Crystal  Symmetry  System  Theory  Result
Co3PtN  Pm-3m  +2% biaxial strain in the (001) plane  SevenNet-0 (machine-learned potential)  strain-induced change in total energy 9.456 meV/atom; average in-plane stress (tensile positive) 6.811 GPa
orthorhombic Li₂KF₃  Immm  (010) biaxial strain, ε = +1.6%  DFT (LDA)  strain-induced change in total energy 1.916 meV/atom; average in-plane stress (tensile positive) 1.694 GPa
monoclinic BiPbO₂F  P2₁/m  +1.5% uniaxial deformation along [001]  SevenNet-l3i5 (machine-learned potential)  strain-induced change in total energy 0.426 meV/atom; uniaxial tensile stress (negative in compression) 0.432 GPa
rutile hafnium oxide  -  (001) biaxial strain, ε = -2%  PET-OMat-S (machine-learned potential)  strain-induced change in total energy 11.81 meV/atom; average in-plane stress (tensile positive) -7.599 GPa
Sc2InAlN4  Pm  +0.5% biaxial strain in the (010) plane  DFT-PBEsol  strain-induced change in total energy 0.356 meV/atom; average in-plane stress (tensile positive) 1.004 GPa
cubic aluminum nitride  Fm3̄m  +2.4% equibiaxial strain in (001), other strain components zero  DFT-PBEsol  strain-induced change in total energy 16.71 meV/atom; average in-plane stress (tensile positive) 12.84 GPa
monoclinic BiIn₂LaTe₄  P2/m  (001) biaxial strain, ε = +1.2%  DFT (LDA)  strain-induced change in total energy 1.258 meV/atom; average in-plane stress (tensile positive) 0.517 GPa
tetragonal AuTa  P4/nmm  +2.4% uniaxial deformation along [100]  PET-OMAD-S (machine-learned potential)  strain-induced change in total energy 4.354 meV/atom; uniaxial tensile stress (negative in compression) 3.102 GPa
orthorhombic Cd₂BeO₃  Imm2  (001) biaxial strain, ε = -1.6%  MS1  strain-induced change in total energy 2.474 meV/atom; average in-plane stress (tensile positive) -1.893 GPa
trigonal AlIn₃As₂Sb₂  P3m1  -1% uniaxial deformation along [0001]  PET-OMAD-S (machine-learned potential)  strain-induced change in total energy 0.808 meV/atom; uniaxial tensile stress (negative in compression) -0.851 GPa
InSnF5  Immm  +0.75% biaxial strain in the (001) plane  AM05  strain-induced change in total energy 0.733 meV/atom; average in-plane stress (tensile positive) 0.756 GPa
rhombohedral TlLi₂AsI₆  R3̄  -1% uniaxial deformation along [0001]  DFT-r2SCAN  strain-induced change in total energy 0.148 meV/atom; uniaxial tensile stress (negative in compression) -0.129 GPa